Computed values

1. Mg₂Rh₅SnSi₂ in #127: r²SCAN colour CIELAB (L*) 79, colour CIELAB (a*) 0.00, colour CIELAB (b*) 6, colour CIELAB (C*) 6
2. Sc₇Ir₂Se₂ in #44: r²SCAN colour CIELAB (L*) 69, colour CIELAB (a*) 4, colour CIELAB (b*) 6, colour CIELAB (C*) 7
3. YFeRu in Imma: r²SCAN colour CIELAB (L*) 81, colour CIELAB (a*) 0.00, colour CIELAB (b*) 2, colour CIELAB (C*) 2
4. SrNi6Si4 in P-6m2: r²SCAN colour CIELAB (L*) 77, colour CIELAB (a*) -3, colour CIELAB (b*) 8, colour CIELAB (C*) 9
5. BaMg₉Ga₃ in #12: r²SCAN colour CIELAB (L*) 90, colour CIELAB (a*) 0.00, colour CIELAB (b*) 0.00, colour CIELAB (C*) 0.00
6. SrAu9Zn3 in C2/m: r²SCAN colour CIELAB (L*) 88, colour CIELAB (a*) -1, colour CIELAB (b*) 8, colour CIELAB (C*) 8
7. MnNpO₄ in #65: r²SCAN+U colour CIELAB (L*) 51, colour CIELAB (a*) -1, colour CIELAB (b*) -6, colour CIELAB (C*) 6
8. ZrCuZn5 in P4/mmm: r²SCAN colour CIELAB (L*) 73, colour CIELAB (a*) -4, colour CIELAB (b*) 0.00, colour CIELAB (C*) 4
9. Sr₂Pd₃Zn₄Al in #115: r²SCAN colour CIELAB (L*) 86, colour CIELAB (a*) -2, colour CIELAB (b*) 9, colour CIELAB (C*) 9
10. SrPdPtIn in #160: r²SCAN colour CIELAB (L*) 79, colour CIELAB (a*) -4, colour CIELAB (b*) 9, colour CIELAB (C*) 10
11. Mg4Rh2AgAu in R-3m: r²SCAN colour CIELAB (L*) 79, colour CIELAB (a*) 9, colour CIELAB (b*) 5, colour CIELAB (C*) 10
12. Ni2B in C2/m: r²SCAN colour CIELAB (L*) 79, colour CIELAB (a*) 1, colour CIELAB (b*) 6, colour CIELAB (C*) 6
13. YSc₂Ni₂ in #127: r²SCAN colour CIELAB (L*) 79, colour CIELAB (a*) 3, colour CIELAB (b*) 0.00, colour CIELAB (C*) 3
14. NiRhZn₄ in #12: r²SCAN colour CIELAB (L*) 79, colour CIELAB (a*) 0.00, colour CIELAB (b*) 10, colour CIELAB (C*) 10
15. Hf2IrPd in Fm-3m: r²SCAN colour CIELAB (L*) 75, colour CIELAB (a*) 9, colour CIELAB (b*) 31, colour CIELAB (C*) 33
16. CeMg2Si2-type BaPd₂As₂: r²SCAN colour CIELAB (L*) 68, colour CIELAB (a*) -1, colour CIELAB (b*) 5, colour CIELAB (C*) 5
17. Pd5Cu2Au5 in C2/m: r²SCAN colour CIELAB (L*) 81, colour CIELAB (a*) 1, colour CIELAB (b*) 5, colour CIELAB (C*) 5
18. HgCd₂ in #139: r²SCAN colour CIELAB (L*) 91, colour CIELAB (a*) 0.00, colour CIELAB (b*) -4, colour CIELAB (C*) 5
19. Ca₆PdPt₅ in #65: r²SCAN colour CIELAB (L*) 87, colour CIELAB (a*) 2, colour CIELAB (b*) 8, colour CIELAB (C*) 8
20. FeCo₄Ni₄ in #139: r²SCAN colour CIELAB (L*) 83, colour CIELAB (a*) 1, colour CIELAB (b*) 0.00, colour CIELAB (C*) 1
21. AmOBr in P4/nmm: r²SCAN colour CIELAB (L*) 43, colour CIELAB (a*) -2, colour CIELAB (b*) -3, colour CIELAB (C*) 4
22. Ni2ZnSn in Fm-3m: r²SCAN colour CIELAB (L*) 71, colour CIELAB (a*) -9, colour CIELAB (b*) 1, colour CIELAB (C*) 10
23. AuAlSe₂ in #11: r²SCAN+rVV10 colour CIELAB (L*) 51, colour CIELAB (a*) 4, colour CIELAB (b*) -3, colour CIELAB (C*) 5
24. Sr₃YFe₂O₉ in #164: r²SCAN+U colour CIELAB (L*) 46, colour CIELAB (a*) 5, colour CIELAB (b*) -12, colour CIELAB (C*) 13
25. Ag₂Au₆Si in #189: r²SCAN colour CIELAB (L*) 87, colour CIELAB (a*) -1, colour CIELAB (b*) 11, colour CIELAB (C*) 11
26. Sc4SnAsTe2 in P2/m: r²SCAN colour CIELAB (L*) 68, colour CIELAB (a*) 1, colour CIELAB (b*) 1, colour CIELAB (C*) 1
27. TaRhPt₃ in #15: r²SCAN colour CIELAB (L*) 79, colour CIELAB (a*) 1, colour CIELAB (b*) -2, colour CIELAB (C*) 2
28. Sr₂Rh₃PdSb₄ in #115: r²SCAN colour CIELAB (L*) 73, colour CIELAB (a*) 0.00, colour CIELAB (b*) 14, colour CIELAB (C*) 15
29. RuRhSi₂ in #8: r²SCAN colour CIELAB (L*) 72, colour CIELAB (a*) -1, colour CIELAB (b*) -4, colour CIELAB (C*) 4
30. Mg₄Ir₇Ge₆ in #229: r²SCAN colour CIELAB (L*) 74, colour CIELAB (a*) -2, colour CIELAB (b*) -1, colour CIELAB (C*) 3
31. LaYAu₂Ga₂ in #164: r²SCAN colour CIELAB (L*) 76, colour CIELAB (a*) -1, colour CIELAB (b*) 9, colour CIELAB (C*) 9
32. V₄ReRu in #123: r²SCAN colour CIELAB (L*) 81, colour CIELAB (a*) -1, colour CIELAB (b*) -1, colour CIELAB (C*) 1